Compound & Space group & Theory & ε$_{1}$ at 633 nm & Absorptive part ε$_{2}$ of the complex permittivity for 633 nm light \\
\hline
cubic MgTiIrGa & F-43m & DFT (r2SCAN) & -6.6 & 22 \\
tetragonal Pr$_{2}$MgGe$_{2}$ & P4/mbm & DFT (r2SCAN) & 12 & 19 \\
tetragonal Sc$_{4}$RhPd$_{3}$ & P4/mmm & DFT (r2SCAN) & -4.3 & 7.4 \\
La4Mg3Co & P4/mmm & DFT (r2SCAN) & -4.3 & 19 \\
tetragonal Ti$_{9}$NbAl$_{2}$ & P4/mmm & DFT (r2SCAN) & -2.5 & 21 \\
monoclinic Ir$_{2}$Ga & C2/m & DFT (r2SCAN) & -1.2 & 30 \\
tetragonal CaFeCuC & P4/nmm & DFT (r2SCAN) & -3.1 & 14 \\
tetragonal Y$_{4}$RuPd$_{3}$ & P4/mmm & DFT (r2SCAN) & -5.3 & 12 \\
tetragonal MgIr$_{4}$Zn$_{2}$Sn & P4/mmm & DFT (r2SCAN) & 1.2 & 15 \\
ZnCo4S8 & F-43m & DFT (r2SCAN) & 7.3 & 11 \\
orthorhombic CuAu$_{2}$Zn$_{6}$ & Immm & DFT (r2SCAN) & -22 & 13 \\
BaCa2Au6 & Immm & DFT (r2SCAN) & 0.64 & 16 \\
trigonal ScAgAu$_{2}$Zn$_{2}$ & P-3m1 & DFT (r2SCAN) & -10 & 13 \\
monoclinic Y$_{6}$SiP$_{2}$Se$_{3}$ & C2/m & DFT (r2SCAN) & 4.8 & 6.3 \\
tetragonal Zn$_{3}$GaAl$_{12}$ & P4/mmm & DFT (r2SCAN) & -49 & 42 \\
orthorhombic Pd$_{5}$In$_{6}$ & Immm & DFT (r2SCAN) & -5.0 & 9.7 \\